## AlAsO₄ in F4̄3m
DFT-HSE06 results
E_f: -2.06 eV atom⁻¹
experimental value: AlAsO4 (P3121): formation enthalpy = -1431.1 kJ/mol, or -2.4721 eV/atom (298.15 K)

## Ta3Al2 in P4/mbm
PET-MAD-S 1.6 (machine-learned potential) results
atomic volume: 16.8 Å^3/atom